gaseous Ta(NtBu)(NH2), name: amido(tert-butylimido)tantalum | ωB97M-V//ωB97X-D3(BJ) (remark: not checked against measurements) | vertical ionization energy: 6.48 eV | adiabatic ionization energy: 6.39 eV | vertical electron affinity: 0.48 eV | adiabatic electron affinity: 0.82 eV
gaseous POBr, name: bromooxophosphorus | PBE0-D3(BJ)//ωB97X-D3(BJ) (remark: not checked against measurements) | vertical ionization energy: 10.74 eV | adiabatic ionization energy: 10.55 eV | vertical electron affinity: 1.31 eV | adiabatic electron affinity: 1.62 eV | anion vertical detachment energy: 1.92 eV
gaseous PBr2, name: phosphorus dibromide | B2GP-PLYP-D3(BJ)//ωB97X-D3(BJ) (remark: not checked against measurements) | vertical ionization energy: 8.51 eV | adiabatic ionization energy: 8.40 eV | vertical electron affinity: 1.52 eV | adiabatic electron affinity: 1.75 eV | anion vertical detachment energy: 1.86 eV
gaseous ZnEt(OMe), name: ethyl(methoxo)zinc | B2GP-PLYP-D3(BJ)//ωB97X-D3(BJ) (remark: not checked against measurements) | vertical ionization energy: 9.47 eV | adiabatic ionization energy: 9.05 eV
gaseous SnCl2(NH2)2, name: diamidodichlorotin | PBE0-D3(BJ)//ωB97X-D3(BJ) (remark: not checked against measurements) | vertical ionization energy: 9.94 eV | adiabatic ionization energy: 9.17 eV | vertical electron affinity: 0.25 eV | adiabatic electron affinity: 1.59 eV | anion vertical detachment energy: 2.94 eV
gaseous ScFCl2, name: dichlorofluoroscandium | CCSD(T)//ωB97X-D3(BJ) (remark: not checked against measurements) | vertical ionization energy: 11.92 eV | adiabatic ionization energy: 11.05 eV | vertical electron affinity: 1.28 eV | adiabatic electron affinity: 1.46 eV | anion vertical detachment energy: 1.75 eV
gaseous TiCp2, name: bis(cyclopentadienyl)titanium | PBE0-D3(BJ)//ωB97X-D3(BJ) (remark: not checked against measurements) | vertical ionization energy: 5.88 eV | adiabatic ionization energy: 5.75 eV
gaseous NFCl2, name: dichlorofluoroamine | PBE0-D3(BJ)//ωB97X-D3(BJ) | vertical ionization energy: 10.99 eV
gaseous Sn(OAc)2, name: bis(acetato)tin | PBE0-D3(BJ)//ωB97X-D3(BJ) (remark: not checked against measurements) | vertical ionization energy: 9.04 eV | adiabatic ionization energy: 8.60 eV | adiabatic electron affinity (the anion is rearranged): 0.76 eV | anion vertical detachment energy (the anion is rearranged): 1.78 eV
gaseous Ru(allyl)(CO), name: (allyl)(carbonyl)ruthenium | PBE0-D3(BJ)//ωB97X-D3(BJ) (remark: not checked against measurements) | vertical ionization energy: 7.58 eV | adiabatic ionization energy: 7.02 eV | vertical electron affinity: 0.77 eV
gaseous GeBr3, name: tribromogermyl radical | r²SCAN-D4//ωB97X-D3(BJ) (remark: not checked against measurements) | vertical ionization energy: 9.06 eV | adiabatic ionization energy: 8.20 eV | vertical electron affinity: 2.89 eV | adiabatic electron affinity: 3.71 eV | anion vertical detachment energy: 4.17 eV
gaseous Ti(NEtMe)3, name: tris(ethylmethylamido)titanium | ωB97M-V//ωB97X-D3(BJ) (remark: not checked against measurements) | vertical ionization energy: 6.00 eV | adiabatic ionization energy (the cation is rearranged): 5.42 eV | adiabatic electron affinity: 0.18 eV | anion vertical detachment energy: 0.54 eV